DFT results

[RPBE at r2SCAN's lattice] zinc blende aluminum arsenide (space group No. 216), silicon-on-aluminum substitution, +1 charge state, Td symmetry: average Si–As bond length (4 bonds of the defect Si, 64-site supercell, single k-point) = 2.401 angstrom
[HSE06 at r2SCAN's lattice] cubic gallium arsenide, antisite arsenic on the gallium sublattice adjacent to a silicon-on-gallium substitution, charge state +1, Cs symmetry (remark: the cell may be too small): average Si–As bond length (4 bonds of the defect Si, 64-site supercell, single k-point) = 2.365 angstrom